First-principles data

Within DFT-LDA, CaMgNiGa2 (P4/mmm) (3 GPa) is found to have an average DOS within approximately ±0.2 eV of the Fermi level of 0.498 states/eV per atom.

Within r2SCAN meta-GGA, ScRuC2 (P4/nmm) is found to have an average DOS within approximately ±0.2 eV of the Fermi level of 0.530 states/eV per atom, a G_VRH of 58.00 GPa, an E_VRH of 159.2 GPa, a single-crystal elastic constant C11 of 274.6 GPa, a single-crystal elastic constant C12 of 165.3 GPa and a single-crystal elastic constant C13 of 158.2 GPa.

Sr2FePbO6 (I4/m) was studied in HSE06 hybrid DFT (remark: not the ground state), where its average DOS within approximately ±0.2 eV of the Fermi level equals 0.054 states/eV per atom, its near-EF spin polarization equals 90.90 % and its largest atomic spin magnetic moment equals 3.473 μ_B.

Pt3Zn2Sn (P-3m1) was studied in rMS-RPBEl, where its average DOS within approximately ±0.2 eV of the Fermi level equals 0.401 states/eV per atom.

Within DFT (PBEsol), Zr2PtPd3Si4 (P-4m2) is found to have an average DOS within approximately ±0.2 eV of the Fermi level of 0.469 states/eV per atom, a G_VRH of 50.15 GPa, an E_VRH of 137.3 GPa, a single-crystal elastic constant C11 of 238.7 GPa, a single-crystal elastic constant C12 of 133.0 GPa and a single-crystal elastic constant C13 of 148.3 GPa.

FeIn2S4 (iron thioindate) (I-4) was studied in optB86b-vdW, where its average DOS within approximately ±0.2 eV of the Fermi level equals 0.532 states/eV per atom, its near-EF spin polarization equals -99.99 % and its largest atomic spin magnetic moment equals 3.174 μ_B.

Ni2AuAl5 (P2) was studied in DFT (PBEsol), where its average DOS within approximately ±0.2 eV of the Fermi level equals 0.314 states/eV per atom.

Pt2AgCu2In (P3m1) was studied in DFT (PBEsol), where its average DOS within approximately ±0.2 eV of the Fermi level equals 0.351 states/eV per atom.

MnRh2Ga (I4/mmm) (on the lattice of VRh2Ga) was studied in DFT (PBEsol), where its average DOS within approximately ±0.2 eV of the Fermi level equals 0.894 states/eV per atom, its avg. Fermi velocity vF equals 2.843 10⁵ m/s, its near-EF spin polarization equals 55.40 % and its largest atomic spin magnetic moment equals 2.993 μ_B.

Within rev-vdW-DF2, InNbS3 (P21/m) (+1% isotropic strain within the (100) plane) is found to have an average DOS within approximately ±0.2 eV of the Fermi level of 0.206 states/eV per atom, an E_strained − E_unstrained of 1.291 meV per atom and an average in-plane stress (tensile positive) of 1.145 GPa.

PdS (P63/mmc) (-1% biaxial strain in the (0001) plane) was studied in r2SCAN meta-GGA, where its average DOS within approximately ±0.2 eV of the Fermi level equals 0.500 states/eV per atom, its E_strained − E_unstrained equals 1.554 meV per atom and its average in-plane stress (tensile positive) equals -1.571 GPa.

W2RuPd2Si4 (P3m1) (same cell size and shape as W2RuNi2Si4) was studied in DFT-LDA, where its average DOS within approximately ±0.2 eV of the Fermi level equals 0.408 states/eV per atom.

Within r2SCAN meta-GGA, Fe4Pt5Ni (P4/mmm) (3 GPa) is found to have an average DOS within approximately ±0.2 eV of the Fermi level of 0.762 states/eV per atom, a near-EF spin polarization of -61.75 % and a largest atomic spin magnetic moment of 3.240 μ_B.

Within vdW-DF-cx, Ca3ScAu4 (P4/mmm) is found to have an average DOS within approximately ±0.2 eV of the Fermi level of 0.727 states/eV per atom.

Within MS-PBEl, D019 WCo3 (-2.4% isotropic strain within the (0001) plane) is found to have an average DOS within approximately ±0.2 eV of the Fermi level of 0.616 states/eV per atom, a near-EF spin polarization of 19.78 % and a largest atomic spin magnetic moment of 0.541 μ_B.

Sc6BC (P2/m) (-1.6% biaxial strain in the (001) plane) was studied in N12, where its average DOS within approximately ±0.2 eV of the Fermi level equals 1.235 states/eV per atom.

VPd3 (P63/mmc) (+1.5% isotropic strain within the (0001) plane) was studied in DFT (PBEsol), where its average DOS within approximately ±0.2 eV of the Fermi level equals 0.859 states/eV per atom, its near-EF spin polarization equals 66.89 %, its largest atomic spin magnetic moment equals 0.985 μ_B, its MAE (positive for easy axis) equals -0.116 meV per atom, its MAE density (easy axis if positive) equals -1.295 MJ/m³ and its μ_orb of the most magnetic element equals -0.002 μ_B.

Within DFT (PBEsol), YCu2Sb (P63/mmc) is found to have an average DOS within approximately ±0.2 eV of the Fermi level of 0.119 states/eV per atom.

Pd3In (Pm-3m) was studied in DFT (PBEsol), where its average DOS within approximately ±0.2 eV of the Fermi level equals 0.829 states/eV per atom and its avg. Fermi velocity vF equals 3.512 10⁵ m/s.

Within DFT (PBEsol), TiAu6Pb (C2/m) is found to have an average DOS within approximately ±0.2 eV of the Fermi level of 0.451 states/eV per atom.

SrMgPt2Si2 (P-3m1) was studied in HSE12, where its average DOS within approximately ±0.2 eV of the Fermi level equals 0.255 states/eV per atom.

Within DFT (PBEsol), Ti3GaC (Pm-3m) is found to have an average DOS within approximately ±0.2 eV of the Fermi level of 0.605 states/eV per atom, a G_VRH of 106.0 GPa, an E_VRH of 262.2 GPa, a single-crystal elastic constant C11 of 358.1 GPa, a single-crystal elastic constant C12 of 70.30 GPa and a single-crystal elastic constant C44 of 86.20 GPa.

Within r2SCAN meta-GGA, B4NPSb2 (R3m) is found to have an average DOS within approximately ±0.2 eV of the Fermi level of 0.058 states/eV per atom.

Within HSE06 hybrid DFT, MgLa2Zn3 (P4/mmm) (+4.5% shear strain between [110] and [001]) is found to have an average DOS within approximately ±0.2 eV of the Fermi level of 0.715 states/eV per atom.

Pt2RuAl4 (R3m) was studied in DFT-LDA (remark: doubtful: the average over energy may be far from the value at the Fermi level itself, and can even change the other way), where its average DOS within approximately ±0.2 eV of the Fermi level equals 0.570 states/eV per atom.

Within OFR2, InCuSb (F-43m) is found to have an average DOS within approximately ±0.2 eV of the Fermi level of 0.422 states/eV per atom.

Within WC, MgZrPdHg (F-43m) is found to have an average DOS within approximately ±0.2 eV of the Fermi level of 0.530 states/eV per atom and an avg. Fermi velocity vF of 5.018 10⁵ m/s.

Within optB86b-vdW, NiAg2CuIn2 (P3m1) is found to have an average DOS within approximately ±0.2 eV of the Fermi level of 0.324 states/eV per atom.

Within r2SCAN meta-GGA, Ir3AgCu2 (P3m1) (+0.5% biaxial strain in the (10-10) plane) is found to have an average DOS within approximately ±0.2 eV of the Fermi level of 0.796 states/eV per atom, an E_strained − E_unstrained of 0.803 meV per atom and an average in-plane stress (tensile positive) of 1.937 GPa.

Within OFR2, Ti4Ru5Al (P4/mmm) (under uniaxial strain of +2.4% in the [100] direction) is found to have an average DOS within approximately ±0.2 eV of the Fermi level of 0.248 states/eV per atom.

Within HSE06 hybrid DFT, Mn3Fe2Co2 (R3m) (+0.5% isotropic strain within the (0001) plane) is found to have an average DOS within approximately ±0.2 eV of the Fermi level of 0.846 states/eV per atom, an E_strained − E_unstrained of 1.165 meV per atom and an average in-plane stress (tensile positive) of 3.661 GPa.

Ni3P2 (P-4m2) (same cell size and shape as Rh3P2) was studied in MS0, where its average DOS within approximately ±0.2 eV of the Fermi level equals 0.702 states/eV per atom.